First-principles data

DD-r2SCAN gives Ta on Zr's site in monoclinic ZrO2 [P21/c] (net spin 0 μB at charge +1 and 1 μB at charge 0) (remark: the host also self-traps holes; such values missed their lab check) a luminescence band width at 0 K for capture of a hole by the defect with charge 0 of 0.57 eV.
DD-r2SCAN gives F on C's site next to interstitial F in 4H-SiC [P63mc] (on the quasi-cubic site of C, net spin 1 μB at charge +1 and 0 μB at charge 0) (remark: such values missed their lab check) a FWHM at 0 K of the luminescence from electron capture by a centre of charge +1 of 0.27 eV and a luminescence band width at 0 K for capture of a hole by the defect with charge 0 of 0.28 eV.
DD-r2SCAN gives Sc on Zn's site in ZnTe [F-43m] (net spin 0 μB at charge +1 and 1 μB at charge 0) (remark: such values missed their lab check) a FWHM at 0 K of the luminescence from electron capture by a centre of charge +1 of 0.13 eV and a luminescence band width at 0 K for capture of a hole by the defect with charge 0 of 0.13 eV.
r²SCAN gives Si on Hf's site in HfZrO4 [Pc] (net spin 1 μB at charge -1 and 0 μB at charge -2) (remark: a lower electronic state was found; the host also self-traps holes; such values missed their lab check) a luminescence band width at 0 K for capture of a hole by the defect with charge -2 of 0.59 eV.
r²SCAN gives the W_Hf-V_O associate in monoclinic HfO2 [P2_1/c, #14] (O site surrounded by 3 Hf atoms averaging 2.08 Å away, m_tot(q = +3) = 1 μB, m_tot(q = +2) = 2 μB) (remark: the spin is unsure; the pair isn't bound at some charges; such values missed their lab check) a FWHM at 0 K of the luminescence from electron capture by a centre of charge +3 of 0.50 eV.
HISS gives the Li_Ga-V_O associate in β-Ga2O3 [C2/m, #12] (O site with 3 Ga neighbours at a mean 1.91 Å and Ga site with 6 O neighbours at a mean 2.00 Å, magnetic moment 1 μ_B at q = -1 and 0 μ_B at q = -2, metastable configuration at q = -2) (remark: one charge is never the lowest (negative U); one vibration describes it poorly; the host also self-traps holes; such values missed their lab check) a luminescence band width at 0 K for capture of a hole by the defect with charge -2 of 0.54 eV.
DD-r2SCAN gives the P_Si-V_N associate in β-Si3N4 (N site surrounded by 3 Si atoms averaging 1.74 Å away, m_tot(q = 0) = 0 μB, m_tot(q = -1) = 1 μB) (remark: one charge is never the lowest (negative U); such values missed their lab check) a FWHM at 0 K of the luminescence from electron capture by a centre of charge 0 of 0.59 eV and a luminescence band width at 0 K for capture of a hole by the defect with charge -1 of 0.65 eV.
DD-r2SCAN gives the Zn_Si-C_i associate in diamond cubic Si (total magnetization (μB): 1 for q = -1, 0 for q = -2, metastable minimum for q = -1) (remark: the same atoms are lower as another defect; such values missed their lab check) a luminescence band width at 0 K for capture of a hole by the defect with charge -2 of 0.13 eV.
HSE06 predicts that the point defect Mn_Al in α-Al2O3 [R-3c, #167] (spin state with total moment 3 μB for defect charge +1 and 4 μB for defect charge 0) (remark: such values missed their lab check) has a luminescence band width at 0 K for capture of a hole by the defect with charge 0 of 0.73 eV.
HSE06 predicts that the P_N-Ga_i associate in wurtzite GaN (total magnetization (μB): 0 for q = +3, 1 for q = +2, metastable minimum for q = +3) (remark: one charge is never the lowest (negative U); such values missed their lab check) has a FWHM at 0 K of the luminescence from electron capture by a centre of charge +3 of 0.32 eV and a luminescence band width at 0 K for capture of a hole by the defect with charge +2 of 0.36 eV.
DD-r2SCAN gives the point defect Ge_Y in cubic Y2O3 [Ia-3, #206] (Y site surrounded by 6 O atoms averaging 2.28 Å away, m_tot(q = +1) = 0 μB, m_tot(q = 0) = 1 μB) (remark: one charge is never the lowest (negative U); one vibration describes it poorly; the host also self-traps holes; such values missed their lab check) a luminescence band width at 0 K for capture of a hole by the defect with charge 0 of 0.45 eV.
DD-r2SCAN predicts that the Li_Zn-F_i associate in ZnGaInO4 [P2/m, #10] (cation-ordered structure, total magnetic moment 1 μB for q = -1 and 0 μB for q = -2) (remark: the pair isn't bound at some charges; such values missed their lab check) has a luminescence band width at 0 K for capture of a hole by the defect with charge -2 of 0.42 eV.
HISS gives Sb on Si's site in Si2N2O [Cmc21] (net spin 0 μB at charge +1 and 1 μB at charge 0) (remark: such values missed their lab check) a FWHM at 0 K of the luminescence from electron capture by a centre of charge +1 of 0.52 eV and a luminescence band width at 0 K for capture of a hole by the defect with charge 0 of 0.64 eV.
DD-r2SCAN predicts that Cl on N's site in wurtzite AlN [P63mc] (net spin 1 μB at charge +1 and 0 μB at charge 0, in a metastable form at charge 0) (remark: such values missed their lab check) has a luminescence band width at 0 K for capture of a hole by the defect with charge 0 of 0.71 eV.
HISS gives N on O's site next to a vacancy of O in bixbyite In2O3 [Ia-3] (net spin 1 μB at charge +2 and 0 μB at charge +1, in a metastable form at charge +2) (remark: one charge is never the lowest (negative U); such values missed their lab check) a FWHM at 0 K of the luminescence from electron capture by a centre of charge +2 of 0.46 eV.
r²SCAN predicts that the V_C-H_i associate in C [Fd-3m, #227] (spin state with total moment 0 μB for defect charge +1 and 1 μB for defect charge 0) (remark: may be a broken-symmetry spin state; such values missed their lab check) has a FWHM at 0 K of the luminescence from electron capture by a centre of charge +1 of 0.25 eV.
r²SCAN predicts that Pb on Mg's site in MgO [Fm-3m] (net spin 0 μB at charge +2 and 1 μB at charge +1) (remark: such values missed their lab check) has a FWHM at 0 K of the luminescence from electron capture by a centre of charge +2 of 0.82 eV.
HSE06 predicts that the point defect Pb_Zn in wurtzite ZnO (spin state with total moment 0 μB for defect charge +2 and 1 μB for defect charge +1) (remark: such values missed their lab check) has a FWHM at 0 K of the luminescence from electron capture by a centre of charge +2 of 0.45 eV.
HSE06 gives the point defect F_O in zircon-type ZrSiO4 (total magnetization (μB): 1 for q = 0, 0 for q = -1, metastable minimum for q = 0) (remark: one charge is never the lowest (negative U); such values missed their lab check) a luminescence band width at 0 K for capture of a hole by the defect with charge -1 of 0.75 eV.